{"compound": "Ba2TeS", "space_group": "P4/mmm", "method": "DFT-LDA", "remark": "doubtful: it includes the strain energy of another functional's geometry", "energy of mixing from BaTe and BaS in the Fm-3m structure [meV/atom]": 89.62}